compound; space group; functional; result
Ag2Cr2VS6; C2/m; r²SCAN; "avg. Bader vol. (Ag) 25.3 Å³; avg. Bader vol. (Cr) 9.4 Å³; avg. Bader vol. (V) 9.1 Å³; avg. Bader vol. (S) 23.7 Å³"
Ag9Ga2Sn; P4/mmm; r²SCAN; "avg. Bader vol. (Ag) 17.7 Å³; avg. Bader vol. (Ga) 15.8 Å³; avg. Bader vol. (Sn) 20.4 Å³"